Calculated properties

crystal  space group  theory  Tl₂InTiCl₆–K₂InTiCl₆ mixing energy (R3̄ endmembers as reference) [meV/atom]  Poisson's ratio (Voigt–Reuss–Hill average)  longitudinal wave speed cL in a polycrystal [km/s]  transverse sound velocity vt of the polycrystalline aggregate [km/s]  Debye temperature (elastic) [K]
Cl₆InKTiTl  No. 146  GGA-PBEsol  0.820  0.386  2.471  1.065  117.2